DFT results

Formula; Space group; System; expt.; Method; Remark; Surface energy γ [J/m^2]
NiFe2Ru; P4/mmm, no. 123; (110) surface, film thickness 6.3 Å; -; r2SCAN; doubtful: it includes the strain energy of another functional's geometry; 2.21
Nb2Hf; P-3m1, no. 164; (11-20) surface, film thickness 7.1 Å; -; r²SCAN+rVV10; doubtful: it includes the strain energy of another functional's geometry; 2.24
ScLaSi; I4/mmm, no. 139; (100) surface, film thickness 8.7 Å; -; PBE; -; 1.12
fcc Pt; -; (001) surface, film thickness 17.6 Å; Pt (Fm-3m): mean surface energy 2.28 J/m² (at the melting point); EAM (force field); -; 1.65